Calculated properties

At the r2SCAN level, TiSi2C3 [Cmc21, orthorhombic] shows a mass per unit volume of 3.478 g/cm^3, a mean NN distance of 1.895 Å, a lattice constant a of 3.162 Å, a lattice constant b of 16.99 Å, a unit-cell parameter c of 4.979 Å and a mean Ti-site bond distance (CN = 4) of 2.045 Å.